At the r²SCAN + a Boltzmann size-effect model level, YCoGe<sub>2</sub> (space group Cmcm) ((101)-oriented single crystal, current in the (101) plane at 90° to [10-1], completely diffuse boundary scattering at the surfaces) (remark: not checked against measurements; its bulk resistivity comes from a calculation that missed its lab check) shows a 295 K resistivity of a 5 nm-thick film of 110 μΩ·cm, a 295 K resistivity of a 10 nm-thick film of 83.1 μΩ·cm and a 295 K resistivity of a 20 nm-thick film of 69.8 μΩ·cm.
According to DFT-HSE06, the complex formed by Sr at the Zr position and Si at the Zr position in baddeleyite (ZrO<sub>2</sub>) (charge -1, spin 1/2, about C1 symmetry, nucleus: Zr with 7 O at 2.08 to 2.27 Å, 2.27 Å from the atom with the most spin) (remark: this charge is never the stable one) has a ⁹¹Zr quadrupole coupling constant C<sub>Q</sub> of -35.2 MHz, a quadrupolar asymmetry parameter η<sub>Q</sub> of 0.07, a spin density integrated over the atom's Voronoi cell of -0.015 electrons, a s contribution to the site's PAW-sphere spin magnetisation of -0.003 electrons, a p-projected spin magnetization within the atom's PAW sphere of -0.001 electrons and a d contribution to the site's PAW-sphere spin magnetisation of -0.010 electrons.
According to ωB97M-V//r²SCAN+rVV10, CF<sub>4</sub> adsorbed on fluorinated rutile TiO<sub>2</sub>(110) with 5.2 terminal and 5.2 bridging F per nm² (adsorbed without dissociation, 0.87/nm²) (remark: not checked against measurements; depends on the slab's thickness; the surface is metastable, as it has a lower form) has a binding energy to the surface (negative if bound) of -0.21 eV.
According to HSE06-D3(BJ)//r²SCAN+rVV10, the reaction Zn* + TMEDA(g) → Zn(TMEDA)* (TMEDA = tetramethylethylenediamine) at the added Zn atom (originally bonded to 5 F) on ZnF<sub>2</sub> (110) with one ZnF<sub>2</sub> unit added (lateral cell area of 1.65 nm²) (remark: not checked against measurements) has a reaction energy of ligand uptake of -2.56 eV.
At the DFT-HSE06 level, the complex formed by Sr at the Hf position and Sr at the Hf position in HfO<sub>2</sub> (space group Pca2<sub>1</sub>) (charge 0, spin 1, about C1 symmetry, nucleus: Sr with 8 O at 2.32 to 3.02 Å, part of the defect, 2.32 Å from the atom with the most spin) (remark: the electron may be partly the host's own; the isotropic part lacks core polarization) shows an isotropic ⁸⁷Sr hyperfine coupling constant of -11.5 MHz and a ⁸⁷Sr anisotropic hyperfine coupling b (A∥ = a + 2b) of -3.41 MHz.
At the r²SCAN+rVV10 level, AlN(10-10), with one OH on each top Al and one H on each top N, after adsorbing 6.5 HCl per nm² (0.93 nm² cell) (remark: a rebuilt layer, which a real surface needn't reach; from a provisional projection; the starting surface has a lower form) shows a ⟨ICOHP⟩ of H–N bonds, added H bound to 1 N of -8.62 eV and a mean BO(H–N) by ICOBI, added H bonded to 1 N of 0.82.
At the LAK on r²SCAN geometries level, an O atom (bonded to 3 In; to 3 In and 1 Ga without the defect; 2.04 Å from the defect) at an O vacancy (charge +2; the missing O was bonded to 2 In and 2 Zn; nearest metals Zn at 2.2 Å, In at 2.3 Å, In at 2.5 Å, Zn at 2.5 Å and In at 3.4 Å) in amorphous oxide with a metal composition of In:Ga:Zn = 10:1:1 (remark: such values missed their lab check; a learned potential made the glass) shows a ¹⁷O quadrupole coupling constant (C_Q) of 5.18 MHz.
At the PBE0-D3(BJ)/SMD//B3LYP-D4 level, the aqueous reaction TiF<sub>3</sub>-OSi(OH)<sub>3</sub> + HF (Ti–O cleavage, Ti silicate cluster model) (3 additional explicit H₂O, etchant at 1 mol L⁻¹, path starting with binding of the new group at the metal center) (remark: this method missed its lab check; includes the metal's uptake of water; the metal may hold too few waters; forms with a further bridge, which can be much lower, were left out) shows a ΔG(separated reactants → reactant complex) at 25 °C of -24.4 kJ/mol, a Gibbs free energy of the first transition state (Ti-F bond formation and H transfer) relative to the separated reactants at 25 °C of 0.1 kJ/mol, a free-energy difference at 25 °C (first intermediate, with the bond intact and a non-water entering group attached to the metal, minus separated reactants) of -29.5 kJ/mol, a relative Gibbs energy ΔG of INT2 (bond uncleaved, incoming non-water group bound to the metal, 25 °C, separated reactants as zero) of -38.3 kJ/mol, a Gibbs free energy of TS3 (Ti-O bond cleavage) relative to the separated reactants at 25 °C of -5.4 kJ/mol and a G(product complex) − G(separated reactants) at 25 °C of -35.2 kJ/mol.
At the rev-vdW-DF2 level, the band of the rock of CH3 bonded to O (6 modes per cell) at the reacting site after the step Hf-O-H* + Ti(OMe)4 → Hf-O-Ti(OMe)3* + MeOH (earlier: HfCl4 binds at O-H and loses Cl as HCl, then H2O replaces the grafted group's Cl with OH, releasing HCl (three times)) on α-cristobalite SiO<sub>2</sub>(101) with a single-silanol density of 4.9 nm⁻² (lateral cell size 1.6 nm²) (remark: such values missed their lab check in r2SCAN+rVV10; the product may have lower forms) shows a harmonic freq. (intensity-weighted avg.) of 1129 cm-1.
At the ωB97X-D3(BJ) level, the gas-phase ligand-exchange reaction Ir(CH<sub>3</sub>)<sub>3</sub>F<sub>3</sub> + Al(CH<sub>3</sub>)<sub>3</sub> → Ir(CH<sub>3</sub>)<sub>4</sub>F<sub>2</sub> + Al(CH<sub>3</sub>)<sub>2</sub>F shows a d(Ir-F) for the reacting bond of reactant 1 of 1.91 Å, a Mayer bond order of the reacting Ir-F bond in the first reactant of 0.80, a q<sub>Hirshfeld</sub>(Ir) in the first reactant of 0.53 e, an Al–C interatomic distance for the bond undergoing reaction in the second reactant of 1.96 Å, an Al-C Mayer BO (reacting bond, reactant 2) of 1.05 and a Hirshfeld charge on Al in the second reactant of 0.59 e.
At the DFT-r2SCAN level, a Ga dangling bond (backed by three N) with added OH near the interface of Si3N4 on the polar faces of Al0.25Ga0.75N (0.6 Å into the Al0.25Ga0.75N from interface 1, the metal face, (0001), of Al0.25Ga0.75N against Si3N4) (remark: one site in one model; shallow levels aren't counted; a lower structure may be missing; the passivant also bonds to other atoms; the carrier is trapped on other atoms nearby; its depth differs with its charge) shows a preferred charge state in the p-type limit (Fermi level at the Al<sub>0.25</sub>Ga<sub>0.75</sub>N VBM) of 1 e and a favored charge state under n-type-limit conditions, E<sub>F</sub> = E<sub>C</sub> of Al<sub>0.25</sub>Ga<sub>0.75</sub>N of 0.00 e.
According to ωB97M-V//ωB97X-D3(BJ), the gas-phase abstraction ScCp2Cl + SiCl3 → ScCp2 + SiCl4 (remark: this method missed its lab check on transition metals' reaction enthalpies) has a H(products) − H(reactants) at 298 K of 16.3 kJ/mol, a free enthalpy of reaction Δ<sub>r</sub>G at 100 °C and 1 bar of 23.5 kJ/mol, a free enthalpy of reaction Δ<sub>r</sub>G at 200 °C and 1 bar of 26.0 kJ/mol, a free enthalpy of reaction Δ<sub>r</sub>G at 300 °C and 1 bar of 28.5 kJ/mol and a free enthalpy of reaction Δ<sub>r</sub>G at 400 °C and 1 bar of 31.1 kJ/mol.
At the DFT-r2SCAN level, Ge solute atom at the Σ3 (112) symmetric tilt grain boundary about [1-10] in fcc Cu (most compressed Cu substitutional site, solute coverage 1/0.63 nm⁻²) (remark: this method missed its lab check) shows an impurity segregation energy with respect to the substitutional position in bulk Cu (negative = attractive) of -0.04 eV.
At the rev-vdW-DF2 level, atomic F adsorbed on Al/Cu-terminated θ-CuAl2(101) shows a change in zero-point vibrational energy (ZPVE) upon adsorption of 0.04 eV, a Bader charge on the adsorbate (net) of -0.89 e, a work function change upon adsorption at one adsorbate per 1.41 nm² of 0.20 eV and a top harmonic vibrational frequency of the adsorbed species of 554 cm-1.
At the HSE06 ΔSCF on r²SCAN geometries level, an In atom (with a share of the trapped electrons; neighbours O at 2.25, 2.26, 2.28 and 2.28 Å; nearest metal Ga at 2.93 Å; 4.62 Å from the defect) at interstitial H (charge -1; as a hydroxyl; nearest metals Ga at 2.4 Å, In at 2.7 Å, Ga at 3.0 Å, Ga at 3.3 Å and Ga at 3.4 Å) in amorphous oxide with a metal composition of In:Ga:Zn = 1:4:1 (remark: not checked against measurements; a learned potential made the glass; metals trap two of the electrons, and in HSE06 such forms are almost never as stable as charge +1; includes a lasting rearrangement of the glass; without the cell's charged background, about 0.2 eV higher per unit of positive charge) shows an In 3d chemical shift in binding energy, referenced to the average of all In sites in the defect-free film of -0.26 eV.
According to rev-vdW-DF2, the band of the symmetric C-H stretch of CH3 bonded to N (2 modes per cell) at the reacting site after the step SiMe3(NMe2) → SiMe3* + NMe2* on bare GaAs(110) (1.4 nm² cell) (remark: the product may have lower forms) has a mean internuclear distance r of the bonds taking part in the stretch of 1.112 Å.
At the DFT-r2SCAN level, vacancy-mediated migration of Pt in Ti<sub>2</sub>AlN (space group P6<sub>3</sub>/mmc) (on the Al sublattice, in a pair with one Al vacancy) shows a Q<sub>Bader</sub>(Pt), lowest-energy state of -2.69 e, a Pt magnetic moment in the lowest-energy configuration of 0.03 μ_B, a relaxation volume in the lowest-energy state of -1.0 Å^3, a d<sub>min</sub>(Pt-Ti) in the lowest-energy configuration of 2.80 Å and a d<sub>min</sub>(Pt-Al) in the lowest-energy configuration of 2.83 Å.
At the DFT-r2SCAN level, a Zn atom (bonded to 4 O; 3.85 Å from the defect) at interstitial H (charge -1; as a hydroxyl; nearest metals In at 2.3 Å, Zn at 2.5 Å, In at 2.5 Å, In at 2.7 Å and Zn at 3.0 Å) in amorphous oxide with a metal composition of In:Ga:Zn = 5:1:3 (remark: such values missed their lab check; a learned potential made the glass; metals trap two of the electrons, and in HSE06 such forms are almost never as stable as charge +1; includes a lasting rearrangement of the glass) shows a ⁶⁷Zn quadrupole coupling C_Q (eQV_zz/h) of 20.6 MHz and a η<sub>Q</sub> of 0.48.
According to DD-PBE0, V_O defect in amorphous Ga-Zn oxide, Ga/Zn = 5/1 (realization no. 5 of the 174-atom cell) (remark: a learned potential made the glass; not checked against measurements; corrected for the glass's own relaxation) has an E<sub>m</sub> (long-range, from the deepest site), q = +2 of 1.44 eV.
According to r²SCAN-D4//ωB97X-D3(BJ), the protonolysis reaction InH<sub>2</sub>Cl(g) + H<sub>2</sub>(g) → InH<sub>3</sub>(g) + HCl(g) has a H(products) − H(reactants) at 298 K of 119.8 kJ/mol.
According to rev-vdW-DF2, the reaction Rh(MeCp)(chd)* + O* → Rh(chd)* + cyclo[C(CH3)(O)CHCHCHCH]* on Rh(100) (chd: 1,3-cyclohexadiene) (remark: this method puts whole depositions too far uphill; an adsorbed state has a lower form, perhaps behind a barrier) has an energy of reaction with all species adsorbed separately of -2.21 eV.
At the rev-vdW-DF2//r²SCAN+rVV10 level, O<sub>2</sub> on GaN(0001) with 75% of the top-layer Ga atoms bonded to H (adsorbed without dissociation, 0.95/nm²) (remark: not checked against measurements; the slab has an unscreened polarization field; at best metastable, as a reacted form is lower in r2SCAN+rVV10) shows a binding energy to the surface (negative if bound) of -0.29 eV.
According to RPBE//r²SCAN+rVV10, the etch step Br(g) → Br (on its neighbour Ge), with none of the surface's bonds parted (the first reaction of Br• near the Ge-Ge back bond of (*Ge)GeBr3; once the site has reacted with 2 HBr) on Ge(100)-(2×1) surface with every surface dimer terminated by one H per atom (lateral cell area of 1.28 nm²) (remark: r2SCAN+rVV10 missed its lab check on barriers; a barrierless path may exist; a lower path may exist; another bond may react more easily; its electronic state is in doubt; semilocal DFT tends to lower or remove radicals' barriers; the etchant has already bound at the start; the saddle covers only part of the step; the saddle may be that of another motion) has a reverse activation energy of 0.17 eV.
At the DFT (LDA) level, wurtzite ZnO with Y on 12.5% of the cation sites and compensating vacancies on 6.25% of the cation sites (stress-free, one quasi-random Zn39Y6O48 cell) (remark: not checked against measurements) shows a static dielectric constant perpendicular to c at fixed strain of 11.63 and a static relative permittivity ε<sub>r</sub> along c at constant strain of 11.21.
According to DFT-HSE06, W on Si's site near the interface of SiO2 on Si3N4 (1.2 Å into the amorphous SiO2 from interface 2, at a site bonded to 1 N + 3 O) (remark: one site in one model; shallow levels aren't counted; includes a wider rearrangement of the stack) has a stable charge state at the VBM of amorphous Si<sub>3</sub>N<sub>4</sub> of 1 e and a stable charge state at the CBM of amorphous Si<sub>3</sub>N<sub>4</sub> of -2 e.
According to PBEsol on HSE06 geometries, Zr on C's site in C (space group Fd-3m) (charge +1, spin 1/2, about Cs symmetry, nucleus: C with 4 C at 1.51 to 1.55 Å, 2.21 Å from the atom with the most spin, mean of 2 alike) has an isotropic HFCC for ¹³C of 18.6 MHz, an axial component b of the carbon-13 hyperfine tensor (A∥ = a + 2b) of 3.93 MHz and a spin density integrated over the atom's Voronoi cell of 0.030 electrons.
At the DFT-r2SCAN level, a Zn atom (bonded to 5 O; 3.45 Å from the defect) at an O vacancy (charge +2; the missing O was bonded to 1 In and 2 Ga; nearest metals Ga at 2.0 Å, In at 2.4 Å, Ga at 3.0 Å, Ga at 3.1 Å and Ga at 3.2 Å) in amorphous In-Ga-Zn oxide (In:Ga:Zn = 1:2:1) (remark: such values missed their lab check; a learned potential made the glass) shows a ⁶⁷Zn quadrupole coupling C_Q (eQV_zz/h) of 13.9 MHz and a η<sub>Q</sub> of 0.32.
At the r²SCAN+rVV10 level, Cr-doped rocksalt GaN with 25% of the cation sites substituted (zero pressure, one Ga<sub>36</sub>Cr<sub>12</sub>N<sub>48</sub> SQS) (remark: an electronic state is unsure) shows a mean net Bader charge of Ga of 1.76 e, a mean net Bader charge of Cr of 1.63 e and a mean net Bader charge of N of -1.73 e.
At the ωB97M-V/SMD//B3LYP-D4 level, Ge-Si bond breaking by HF<sub>2</sub>⁻(aq) in SiGe modeled as a GeH<sub>2</sub>(SiH<sub>3</sub>)-SiH<sub>3</sub> cluster (no additional explicit waters, 1 M etchant, associative alternative to the lowest path found) (remark: this method missed its lab check; with so few waters the barrier may be far off; ωB97M-V's barriers for Ge and SiGe are far above those from measured etch rates) shows a Δ‡G at 25 °C (greatest increase from the reactants or any preceding local minimum) of 145.0 kJ/mol.
According to DFT-HSE06, the complex formed by the H interstitial and La at the Zr position in ZrSiO<sub>4</sub> (space group I4<sub>1</sub>/amd) (charge +2, spin 1, about C1 symmetry, nucleus: O with 1 Si at 1.66 Å and 2 Zr at 2.23 to 2.31 Å, 7.93 Å from the atom with the most spin) (remark: the defect's images may have set the spin's place) has a p-projected spin magnetization within the atom's PAW sphere of 0.346 electrons.
According to DFT-r2SCAN, a Ga atom (bonded to 4 O; 3.41 Å from the defect) at interstitial H (charge -1; as H on metal; nearest metals Ga at 1.5 Å, Ga at 3.3 Å, Zn at 3.3 Å, Ga at 3.3 Å and Ga at 3.4 Å) in a-Ga-Zn-O (cation ratio Ga:Zn = 2:1) (remark: not checked against measurements; a learned potential made the glass; usually not the lowest form at this charge; includes a lasting rearrangement of the glass; without the cell's charged background, about 0.2 eV higher per unit of positive charge; with the core hole its sign may differ) has an initial-state Ga 1s binding energy relative to the average for gallium in the defect-free film of -0.07 eV and a Ga 1s binding energy shift in the initial-state approximation, relative to the same atom without the defect of 0.26 eV.
At the rev-vdW-DF2 level, the splitting of surface-bound HI into hydrogen and iodine adatoms on the (0001) face of ruthenium already carrying 6.9 CH<sub>3</sub> per square nanometer (simulation cell of 1.02 nm² in the surface plane) (remark: the saddle has no imaginary mode on a rigid slab; the saddle is mainly another motion than the bond's breaking) shows a stretched I-H bond length in the TS geometry (bond breaking) of 1.71 Å, a total net Bader charge of the adsorbed species in the TS geometry of 0.12 e and a zero-point energy correction to the forward activation energy of -0.01 eV.